DFT results

We ran GGA-PBEsol on AgBS2 in P2_1, No. 4 and found that its frequency of the lowest Γ-point optical mode (negative values denote imaginary frequencies) is 50.92 1/cm.
When TaTi2O6 in P4_2/mnm, No. 136 is calculated with GGA-PBEsol, the frequency of the lowest Γ-point optical mode (negative values denote imaginary frequencies) is 58.46 1/cm.